[r2SCAN+rVV10] a free-standing (101) film of 8 cation layers cut from polar orthorhombic (Pca21) Hf0.5Zr0.5O2, polar axis c, Hf and Zr in alternate planes, with 1 × (NH2⁻ added on the positive face and H⁺ added on the negative face) per 37 Å² cell (remark: not checked against measurements): mean bond length of O bound to 2 cations (at the polarization's negative face) = 1.98 Å, mean Bader charge of O bound to 2 cations (at the polarization's negative face) = -1.24 e, mean bond length of O bound to 3 cations (at the polarization's negative face) = 2.15 Å, mean Bader charge of O bound to 3 cations (at the polarization's negative face) = -1.32 e, mean bond length of OH bound to 2 cations (at the polarization's negative face) = 2.23 Å, mean Bader charge of OH bound to 2 cations (at the polarization's negative face) = -0.71 e